Calculated properties

H interstitial in amorphous In-Ga-O (In:Ga = 1:5), model 2 (180 atoms/cell)
functional: r²SCAN + transition-state theory
remark: a learned potential made the glass; the activation energy is too high, to judge by measurements
activation energy of the defect diffusion coefficient, charge +1, 100–400 °C: 1.27 eV
log10 of the diffusion pre-exponential factor D0 in cm²/s, charge state +1, 100 to 400 °C: -2.4

reaction Cu(acac)2* → Cu(acac)* + acac* on Al-terminated θ-CuAl2(001) precovered with 15.9 Al per nm², 1.83 nm² cell, acac: acetylacetonate
functional: harmonic transition-state theory on r²SCAN+rVV10//rev-vdW-DF2
remark: the same calculation in rev-vdW-DF2 missed its lab check on clean surfaces' barriers; the saddle is mainly another motion than the bond's breaking; may be too fast, as any rise to the separated fragments isn't counted
log10 γ at 300 °C, γ = reaction probability per gas-surface collision: 0.0

W (110), bare, reaction Hf(NEtMe)4 → C12H31HfN4* + H* (by C-H scission; Hf(NEtMe)4 = tetrakis(ethylmethylamido)hafnium) at a full inhibitor layer of butanethiol (bound by BuSH → C4H9* + S* + ½ H2; 2.7 per nm²), less one molecule per cell,, cell footprint 1.48 nm²
functional: r²SCAN+rVV10
remark: not checked against measurements
TS energy relative to separated reactants: -0.76 eV
transition-state energy relative to the adsorbed state: 0.51 eV
ΔE‡ shift of the TS level by the inhibitor (inhibited − uninhibited, best site on each): 2.65 eV

acid attack by aqueous H3O⁺ on the silicon nitride model cluster Si(NH2)3-NHSi(NH2)3 with hydrolysis of its Si–N bond, with 3 extra explicit water molecules and 1 M etchant, via an associative route
functional: r²SCAN-D4/SMD//B3LYP-D4
remark: this method missed its lab check; the change with temperature is unreliable; probably overstates the barrier, as another protonated group would leave first; another path, with a much lower barrier, may be taken instead; ωB97M-V's Si-N barriers are far below those from measured etch rates
log10 k (Eyring, per bond, k in s⁻¹, 80 °C, 1 M etchant): 5.4
log10 k (Eyring, per bond, k in s⁻¹, 160 °C, 1 M etchant): 6.9

reaction MoBr(CO)2(g) + e⁻ → Mo(CO)2⁺(g) + Br(g) + 2e⁻
functional: ωB97M-V//ωB97X-D3(BJ)
remark: not checked against measurements; a ground state's spin is unsure
thermodynamic threshold energy at 0 K: 10.43 eV

gaseous SiF3(NiPr2), name: (diisopropylamino)trifluorosilane
functional: PBE0-D3(BJ)//ωB97X-D3(BJ)
remark: not checked against measurements
vertical ionization energy: 8.81 eV
adiabatic ionisation energy: 8.32 eV

gaseous MnH2, name: manganese dihydride
functional: ωB97M-V//ωB97X-D3(BJ)
remark: not checked against measurements; unsure, as CCSD(T) disagrees
adiabatic ionization potential with rearrangement of the cation: 8.24 eV

RuAl(110) with 4.0 Br per nm² on its terrace, etch step *AlBr2 + *Br → AlBr3(g) (the Al is an adatom, and takes Br from the terrace), 1.00 nm² cell
functional: rev-vdW-DF2//r²SCAN+rVV10
remark: not checked against measurements; its electronic state is in doubt; r2SCAN+rVV10's magnetism here may be an artefact
kinetic barrier: 0.13 eV
reverse activation barrier relative to the adsorbed products: 0.02 eV
highest overall barrier between any state and a later state, with the desorption step counted: 2.55 eV

freestanding (100)-oriented film of GeO2 in the α-PbO2 structure (Pbcn, 5 cation layers thick), 4.3 x 5.3 x 4.8 Å reference cell for hkl, uncovered surfaces
functional: one-shot HSE06 on r²SCAN+rVV10 orbitals and geometries
remark: not checked against measurements; the k-mesh can miss a band edge
ionization energy averaged over both surfaces: 9.64 eV
mean of the top- and bottom-surface EAs: 6.04 eV
theoretical band-gap energy (counting any surface states): 3.60 eV

SiClF3* → SiClF2* + F* on the Si-terminated C54-TiSi2(111) surface
functional: RPBE//rev-vdW-DF2
remark: not checked against measurements
reaction energy with each species adsorbed separately: 0.03 eV

amorphous InGaZnO_x (In/Ga/Zn molar ratio 1/1/4), O atom (bonded to 3 In and 1 Zn at 1.99 to 2.41 Å), sample 1, generated by quenching, no defect introduced
functional: r²SCAN with semicore states
remark: such values missed their lab check; a learned potential made the glass
C_Q(¹⁷O): -2.27 MHz

wurtzite AlN co-doped with Ca (16.7% of cation sites) and Hf (16.7% of cation sites), (0001) thin film under 0% biaxial strain, one quasirandom Al32Ca8Hf8N48 supercell
functional: LDA
remark: the same calculation in r2SCAN+rVV10 missed its lab check
thickness coupling coefficient kt²: 14.2 %

disordered RuO2 layer on Ru(0001), with 3.8 OH per nm² (a model of ruthenium's native oxide), reaction pyridine → C5H4N* + H* (by C-H scission), 1.57 nm² cell, gas at 10 Pa
functional: transition-state theory on optB88-vdW//r²SCAN+rVV10
remark: r2SCAN+rVV10 missed its lab check on sticking probabilities; includes a rearrangement of the surface; its electronic state is in doubt; one patch of a glass that a learned potential made; the product can fall back, so it assumes a further step that takes 1 s; with estimated vibrations
log₁₀ of the net reaction rate per surface site (s⁻¹) at 150 °C, side reactions ignored: -14.4
log₁₀ of the net reaction rate per surface site (s⁻¹) at 250 °C, side reactions ignored: -12.0
log₁₀ of the net reaction rate per surface site (s⁻¹) at 350 °C, side reactions ignored: -11.9
log₁₀ of the net reaction rate per surface site (s⁻¹) at 450 °C, side reactions ignored: -12.2

a-InGaZnO4 obtained at a quenching rate of 3 K ps⁻¹, O atom (bonded to 2 In, 1 Ga and 1 Zn; 3.50 Å from the defect) at an O vacancy (charge +2; the missing O was bonded to 2 Ga and 1 Zn; nearest metals Ga at 1.9 Å, Ga at 2.0 Å, Zn at 2.7 Å, Zn at 2.8 Å and Zn at 3.2 Å)
functional: r2SCAN
remark: not checked against measurements; a learned potential made the glass; without the cell's charged background, about 0.2 eV higher per unit of positive charge; with the core hole its sign may differ
initial-state O 1s core-level binding energy shift relative to the O average in the defect-free film: 0.34 eV
O 1s BE shift (initial state only, same atom, defective minus pristine): -0.14 eV

β-Si3N4(0001) with 6.0 NH2/nm² and 6.0 NH/nm², band of the antisymmetric Mo-F stretch of F bonded to Mo (mixed with the motion of the slab's own bonds; wag of NH2 bonded to Si; one mode per cell) at the reacting site after the step N-H* + MoF6 → N-MoF5* + HF, cell covering 1.5 square nanometres
functional: PBEsol
remark: the product may have lower forms
mean internuclear distance r of the bonds taking part in the stretch: 1.895 Å

Σ53 (950)[001] symmetric tilt grain boundary in fcc Al
functional: PBEsol
remark: not checked against measurements
interfacial work of separation: 1.80 J m⁻²

molybdenum (Im-3m), step running along the [1-11] direction on the (110) facet, one atomic layer in height, derived from (6 5 -1) without reconstruction, steps separated by terraces of width 14.1 Å
functional: PBEsol
remark: such dipoles came out smaller than the few measured ones
step dipole moment per repeat unit (positive when it reduces the work function): 0.159 D

H2 on clean InP(110), coverage 0.68 × 10¹⁴ cm⁻², molecular state
functional: r²SCAN+rVV10
remark: this method missed its lab check
E_ads (negative for stable adsorption): -0.10 eV

MeSO3H adsorbed on hydroxylated monoclinic ZrO2(-111), with 4.5 bridging OH per nm², coverage 0.75 × 10¹⁴ cm⁻², molecular state
functional: r²SCAN+rVV10
remark: at best metastable, as a reacted form is lower in r2SCAN+rVV10; a bond of the surface opens
distortion energy of the surface on adsorption: 0.51 eV
distortion energy of the adsorbate, E_dist,ads: 0.48 eV
interaction energy between the deformed adsorbate and the deformed surface: -2.29 eV
nonlocal dispersion contribution to the adsorption energy: -0.27 eV

interstitial hydrogen in amorphous Ga2O3, N = 180 atoms, sample 3, EF − E_CBM = 0, with respect to ½H2
functional: r2SCAN
remark: a learned potential made the glass; not checked against measurements
formation energy at the most stable site in charge state +1: -0.41 eV
lowest formation energy over sites at charge -1, considering only hydride configurations at -1: 0.59 eV

amorphous In-Zn oxide (In:Zn = 5:1), O atom (bonded to 3 In; 2.32 Å from the defect) at an O vacancy (charge +2; the missing O was bonded to 4 In; nearest metals In at 2.1 Å, In at 2.2 Å, In at 2.4 Å, In at 2.8 Å and In at 3.6 Å)
functional: HSE06 on r²SCAN geometries
remark: such values missed their lab check; a learned potential made the glass
C_Q(¹⁷O): 6.05 MHz

perovskite modification of SrZrO3, (001) layer biaxially strained by -2%, P21/m space group
functional: r²SCAN+rVV10
remark: not checked against measurements
average distance from Sr to its bonded neighbors: 2.634 Å
minimum Sr bond distance d_min: 2.460 Å
effective coordination number (ECN) of strontium: 7.6
largest Sr displacement magnitude u_max from ideal positions: 0.18 Å
average distance from Zr to its bonded neighbors: 2.083 Å
minimum Zr bond distance d_min: 2.065 Å

amorphous InGaO_x (In/Ga = 1/2), In atom (neighbours O at 2.11, 2.15, 2.21, 2.23, 2.24 and 2.26 Å; nearest metal Ga at 2.96 Å; 4.46 Å from the defect) at an O vacancy holding two H (charge +1; as H2; the missing O was bonded to 4 Ga; nearest metals Ga at 1.9 Å, Ga at 2.2 Å, Ga at 2.3 Å, Ga at 2.3 Å and Ga at 3.3 Å)
functional: r2SCAN
remark: not checked against measurements; a learned potential made the glass; this method's Ga and In couplings were 30 to 70% too small in two measured radicals; the isotropic part lacks core polarization; this form is never the stable one in HSE06
A_iso(¹¹⁵In): 38.5 MHz
¹¹⁵In hyperfine coupling tensor principal component (smallest in magnitude): 36.6 MHz
intermediate-magnitude principal value of the ¹¹⁵In hyperfine tensor: 37.0 MHz
principal value of A(¹¹⁵In) with the largest magnitude: 41.7 MHz

gaseous TiO(OH)2, name: dihydroxooxotitanium
functional: ωB97M-V//ωB97X-D3(BJ)
remark: not checked against measurements; unsure, as CCSD(T) disagrees
vertical ionization energy: 11.49 eV